DFT results

At the r²SCAN+rVV10 level, K2CN2 (space group C2/m) shows a ρ<sub>calc</sub> of 2.24 g/cm3, a formation energy with respect to competing phases of -167 meV atom⁻¹ and a cohesive energy (E<sub>coh</sub>) of 4.46 eV atom⁻¹. At the r²SCAN+rVV10 level, lithium vanadium nitride (LiVN<sub>2</sub>) (space group #166) shows a ρ<sub>calc</sub> of 4.12 g/cm3, a formation energy with respect to competing phases of 86 meV atom⁻¹ and a cohesive energy (E<sub>coh</sub>) of 5.02 eV atom⁻¹. According to DFT-PBE, KMnS2 (space group I-42d) has a ρ<sub>calc</sub> of 2.70 g/cm3, a formation energy with respect to competing phases of 70 meV atom⁻¹, a cohesive energy (E<sub>coh</sub>) of 3.57 eV atom⁻¹ and a density of states at the Fermi level of 0.32 per eV per atom. At the optB86b-vdW level, SnBrCl (space group #38) shows a ρ<sub>calc</sub> of 4.63 g/cm3 and a formation energy with respect to competing phases of 33 meV atom⁻¹. According to r²SCAN+U, potassium iron oxide (K<sub>12</sub>Fe<sub>24</sub>O<sub>41</sub>) (space group #10) has a ρ<sub>calc</sub> of 4.22 g/cm3 and a formation energy with respect to competing phases of 44 meV atom⁻¹. According to DFT-r2SCAN, potassium manganese antimonide (KMnSb) (space group #129) has a ρ<sub>calc</sub> of 4.03 g/cm3, a formation energy with respect to competing phases of -173 meV atom⁻¹ and a cohesive energy (E<sub>coh</sub>) of 2.77 eV atom⁻¹. At the DFT-PBEsol level, YSbO<sub>4</sub> (space group #13) shows a ρ<sub>calc</sub> of 6.10 g/cm3. According to DFT-r2SCAN, silver gold sulfide (AgAuS) (space group #4) has a ρ<sub>calc</sub> of 7.90 g/cm3, a formation energy with respect to competing phases of -4 meV atom⁻¹ and a cohesive energy (E<sub>coh</sub>) of 3.19 eV atom⁻¹. Experimentally, AgAuS (petrovskaite) has a density of 9.44 g/cm³ (X-ray density). At the DFT-r2SCAN level, lithium palladium oxide (Li<sub>4</sub>PdO<sub>4</sub>) (space group #12) shows a ρ<sub>calc</sub> of 3.75 g/cm3, a formation energy with respect to competing phases of 29 meV atom⁻¹ and a cohesive energy (E<sub>coh</sub>) of 4.01 eV atom⁻¹. At the DFT-PBEsol level, intermetallic SmCd<sub>3</sub> (space group #194) shows a ρ<sub>calc</sub> of 8.78 g/cm3 and a density of states at the Fermi level of 0.52 per eV per atom. According to DFT-PBE, intermetallic K<sub>3</sub>Au<sub>3</sub>Bi<sub>2</sub> (space group #166) has a ρ<sub>calc</sub> of 7.16 g/cm3 and a cohesive energy (E<sub>coh</sub>) of 2.48 eV atom⁻¹. According to r²SCAN+D3, Se (space group #152) has a ρ<sub>calc</sub> of 5.92 g/cm3, a formation energy with respect to competing phases of 205 meV atom⁻¹ and a density of states at the Fermi level of 0.11 per eV per atom. Measurements on Se (phase not stated) find a density of 4.81 g/cm³ (printed as specific gravity).